Simulation summary

formula; space group; system; method; remark; surface energy γ [J/m^2]
NbNiSi(100) surface; P4/nmm; 5.3 Å thick film; HSE06; doubtful: it includes the strain energy of another functional's geometry; 2.85
Sc6PtCu5(010) surface; Cmmm; 13.6 Å thick film; PBEsol; -; 1.46